Calculated properties

- rhombohedral LiSr₄Tm₃Se₈ (R-3m, no. 166): DFT (r2SCAN) electron phonon coupling lambda 0.22, three lowest branches share of lambda 6 %, superconducting temperature without 4f moments 0.00 K, superconducting temperature anisotropic without 4f moments 0.00 K, Sommerfeld coefficient with phonon enhancement 10 mJ/(K² mol of formula units), states of both spins at Fermi level 0.23 per eV per atom
- Cr3Si-type Mo₃Pt: PBEsol + SOC electron phonon coupling lambda 1.04, three lowest branches share of lambda 39 %, superconducting temperature 9.0 K, superconducting temperature anisotropic 10 K, superconducting temperature by McMillan's formula 9.2 K, superconducting temperature by Allen and Dynes formula 9.8 K; vs lab value: superconducting temperature 4.56 K (A15)